Computed values

compound; space group; case; theory; remark; result
c-BAs; -; beryllium–hydrogen complex (Be_B–H_i), in its lowest form at each charge; r²SCAN; "the pair may not be bound; not checked against measurements"; "Ω_rel for q = -2 with EF at the valence-band maximum 12.1 Å^3; relaxation volume ΔV_rel of the -2 charge state, Fermi energy at the conduction band edge 14.3 Å^3; minimum dE_f/dε over defect orientations for biaxial tensile strain in the (001) plane, q = -2, EF at the VBM -166 meV/%; (dE_f/dε_∥)_max over orientations, (001) biaxial strain, tension positive, q = -2, EF = E_VBM -157 meV/%; minimum ∂E_form/∂ε over orientations, uniaxial tension along [110] with lateral relaxation, charge state -2, Fermi level at Ev -110 meV/%; formation energy change per unit tensile strain under [110] uniaxial stress, highest value over orientations, q = -2, EF at the valence band maximum -54 meV/%"
4H-SiC; -; oxygen–scandium complex (O_C–Sc_Si), in its lowest form at each charge; DD-r²SCAN; not checked against measurements; "Ω_rel for q = +1 with EF at the valence-band maximum 6.1 Å^3; relaxation volume ΔV_rel of the +1 charge state, Fermi energy at the conduction band edge 6.6 Å^3; strain derivative of the defect formation energy, dE_f/dε, for biaxial tension in the (001) plane, q = +1, EF at the VBM -265 meV/%; minimum ∂E_form/∂ε over orientations, uniaxial tension along [100] with lateral relaxation, charge state +1, Fermi level at Ev -125 meV/%; formation energy change per unit tensile strain under [100] uniaxial stress, highest value over orientations, q = +1, EF at the valence band maximum -67 meV/%"
monoclinic HfO2; P21/c; N on O's site next to Nb on Hf's site, in its lowest form at each charge; HSE; "the pair may not be bound; not checked against measurements"; "Ω_rel for q = -2 with EF at the valence-band maximum 5.0 Å^3; relaxation volume ΔV_rel of the -2 charge state, Fermi energy at the conduction band edge 4.9 Å^3"
cubic Y2O3; Ia-3; S on O's site next to a vacancy of O, in the lowest form on its migration path; r²SCAN; "a rival form or path lies close; not checked against measurements"; "Ω_rel for q = +2 with EF at the valence-band maximum 10.9 Å^3; relaxation volume ΔV_rel of the +2 charge state, Fermi energy at the conduction band edge 19.6 Å^3"
zinc-blende GaAs; F-43m; interstitial Ni, in its lowest form at each charge; DD-r²SCAN; -; "relaxation volume in charge state 0 7.0 Å^3; dE_f/dε for biaxial strain in the (001) plane, tension positive, q = 0 -38 meV/%; lowest slope of formation energy vs. tensile strain among defect orientations, uniaxial stress along [110], charge 0 -28 meV/%; strain sensitivity of the defect formation energy under [110] uniaxial tensile stress, signed maximum over orientations (q = 0) -9 meV/%"
wurtzite ZnO; -; copper–indium complex (Cu_Zn–In_Zn), in its lowest form at each charge; HSE; not checked against measurements; "relaxation volume in charge state 0 8.4 Å^3; dE_f/dε for biaxial strain in the (001) plane, tension positive, q = 0 -121 meV/%; lowest slope of formation energy vs. tensile strain among defect orientations, uniaxial stress along [100], charge 0 -45 meV/%; strain sensitivity of the defect formation energy under [100] uniaxial tensile stress, signed maximum over orientations (q = 0) -29 meV/%"
c-BN; -; carbon–carbon complex (C_B–C_N), in its lowest form at each charge; r²SCAN; not checked against measurements; "relaxation volume in charge state 0 0.3 Å^3; dE_f/dε for biaxial strain in the (001) plane, tension positive, q = 0 -11 meV/%; lowest slope of formation energy vs. tensile strain among defect orientations, uniaxial stress along [110], charge 0 -7 meV/%; strain sensitivity of the defect formation energy under [110] uniaxial tensile stress, signed maximum over orientations (q = 0) -4 meV/%"
monoclinic ZrO2; P21/c; Sr on Zr's site next to Ti on Zr's site, in its lowest form at each charge; DD-r²SCAN; "the pair may not be bound; not checked against measurements"; "Ω_rel for q = -3 with EF at the valence-band maximum 15.9 Å^3; relaxation volume ΔV_rel of the -3 charge state, Fermi energy at the conduction band edge 15.0 Å^3"
wurtzite AlN; -; sulfur–silicon complex (S_N–Si_Al), in its lowest form at each charge; DD-r²SCAN; not checked against measurements; "relaxation volume in charge state 0 13.2 Å^3; dE_f/dε for biaxial strain in the (001) plane, tension positive, q = 0 -215 meV/%; lowest slope of formation energy vs. tensile strain among defect orientations, uniaxial stress along [100], charge 0 -98 meV/%; strain sensitivity of the defect formation energy under [100] uniaxial tensile stress, signed maximum over orientations (q = 0) -35 meV/%"
A-type La2O3; -; zirconium–vacancy complex (Zr_La–V_O), in its lowest form at each charge; HSE; not checked against measurements; "Ω_rel for q = +2 with EF at the valence-band maximum -7.3 Å^3; relaxation volume ΔV_rel of the +2 charge state, Fermi energy at the conduction band edge -5.6 Å^3"
diamond-cubic Ge; -; aluminum–nitrogen complex (Al_Ge–N_Ge), in its lowest form at each charge; r²SCAN; -; "Ω_rel for q = -2 with EF at the valence-band maximum -17.6 Å^3; relaxation volume ΔV_rel of the -2 charge state, Fermi energy at the conduction band edge -32.5 Å^3; minimum dE_f/dε over defect orientations for biaxial tensile strain in the (001) plane, q = -2, EF at the VBM 85 meV/%; (dE_f/dε_∥)_max over orientations, (001) biaxial strain, tension positive, q = -2, EF = E_VBM 139 meV/%; minimum ∂E_form/∂ε over orientations, uniaxial tension along [110] with lateral relaxation, charge state -2, Fermi level at Ev -27 meV/%; formation energy change per unit tensile strain under [110] uniaxial stress, highest value over orientations, q = -2, EF at the valence band maximum 118 meV/%"
periclase (MgO); -; gold at an interstitial site (Au_i), in the lowest form on its migration path; HSE; "a rival form or path lies close; not checked against measurements"; "Ω_rel for q = -1 with EF at the valence-band maximum 45.5 Å^3; relaxation volume ΔV_rel of the -1 charge state, Fermi energy at the conduction band edge 35.2 Å^3"
alpha-quartz SiO2; P3221; Sn on Si's site next to interstitial K, in its lowest form at each charge; HSE; "depends on the cell's size; not checked against measurements"; "Ω_rel for q = +1 with EF at the valence-band maximum 39.8 Å^3; relaxation volume ΔV_rel of the +1 charge state, Fermi energy at the conduction band edge 56.7 Å^3; strain derivative of the defect formation energy, dE_f/dε, for biaxial tension in the (001) plane, q = +1, EF at the VBM -152 meV/%; minimum ∂E_form/∂ε over orientations, uniaxial tension along [100] with lateral relaxation, charge state +1, Fermi level at Ev -101 meV/%; formation energy change per unit tensile strain under [100] uniaxial stress, highest value over orientations, q = +1, EF at the valence band maximum -30 meV/%"
zinc-blende ZnS; -; silver–hydrogen complex (Ag_Zn–H_i), in its lowest form at each charge; r²SCAN; not checked against measurements; "relaxation volume in charge state 0 15.3 Å^3; dE_f/dε for biaxial strain in the (001) plane, tension positive, q = 0 -61 meV/%; lowest slope of formation energy vs. tensile strain among defect orientations, uniaxial stress along [110], charge 0 -35 meV/%; strain sensitivity of the defect formation energy under [110] uniaxial tensile stress, signed maximum over orientations (q = 0) -27 meV/%"
TaSi2; P6_222, No. 180; oxygen at an interstitial site (O_i), another low site, O next to 2 Si and 2 Ta, 1.40 Å from the nearest ideal Si site; r²SCAN; rough, from a coarse k-mesh; trace of the relaxation volume tensor 10.8 Å^3
sinoite (Si2N2O); -; potassium at an interstitial site (K_i), in the lowest form on its migration path; GGA-PBEsol; not checked against measurements; "Ω_rel for q = +1 with EF at the valence-band maximum 9.5 Å^3; relaxation volume ΔV_rel of the +1 charge state, Fermi energy at the conduction band edge 19.9 Å^3"